First-principles data

HSE06 predicts that an added S atom (bonded to 1 H at 1.34 Å and 1 Si at 2.11 Å with an angle of 95°; 2.8 Å into the amorphous SiO2 from the interface) at a Si dangling bond (backed by two O and one Si) with added SH (charge 0; 2.1 Å into the amorphous SiO2 from the interface) in a stack of SiO2 on Si(110) (remark: one small model of the interface) has an intrinsic-atomic-orbital (IAO) charge of S (ground state) of -0.28 e.

HSE06 gives an added S atom (bonded to 2 Zn at 2.24 to 2.26 Å, 1 Al at 2.29 Å and 1 Ga at 2.31 Å; 0.1 Å into the amorphous Al2O3 from the interface) at an O vacancy with added S (charge 0; 0.1 Å into the amorphous Al2O3 from the interface) in a stack of amorphous Al2O3 on amorphous InGaZn4O7 (remark: one small model of the interface; includes a wider rearrangement of the stack) an intrinsic-atomic-orbital (IAO) charge of S (ground state) of -0.65 e.